First-principles data

Task: estimate the r²SCAN+rVV10 result for HfHTeBr in R3m.
Answer: m_e* (DOS) 2.6 m_e, 300 K effective density of conduction-band states N_C 1e+20 cm^-3, energy separation to the next conduction band 0.56 eV, effective hole mass 0.73 m_e, hole DOS mass m_dh 2.7 m_e and effective density of states in the valence band at 300 K 1.1e+20 cm^-3

Task: estimate the r²SCAN+rVV10 result for Au2BaGeSSe3 in P1.
Answer: m_e* (DOS) 0.52 m_e, 300 K effective density of conduction-band states N_C 9.4e+18 cm^-3, energy separation to the next conduction band 1.49 eV, effective hole mass 0.48 m_e, hole DOS mass m_dh 0.63 m_e and effective density of states in the valence band at 300 K 1.2e+19 cm^-3